Calculated properties

Task: estimate the r2SCAN+rVV10 result for an unsupported (001) nanosheet comprising 6 cationic layers of orthorhombic Pca21-ZrO2 (polar axis ∥ c, 1×2 cell (53 Å²), OH⁻ adsorption on the (+) face and H⁺ adsorption on the (−) face, 3 each per cell) (remark: not checked against measurements).
Answer: average cation–OH bond length for 2-fold coordinated OH on the positive polar surface 2.21 Å and average net Bader charge of 2-fold cation-coordinated OH at the positive polar surface -0.69 e

Task: estimate the r2SCAN+rVV10 result for an unsupported (111) nanosheet comprising 3 cationic layers of orthorhombic Pca21-Hf0.5Zr0.5O2 (c-axis polarization, alternating hafnium and zirconium planes, H2O uptake of 4 per 45 Å² per side) (remark: not checked against measurements).
Answer: mean bond distance to the cations for 2-coordinate OH on the negatively polarised face 2.14 Å, mean Bader charge on OH bonded to 2 cations at the negative polar face -0.69 e, mean Bader charge of H2O bound to no cations (at the polarization's negative face) 0.01 e, avg. H2O–cation bond length (H2O bound to 1 cation, negative polar face) 2.27 Å and mean Bader charge on H2O bonded to 1 cation at the negative polar face 0.01 e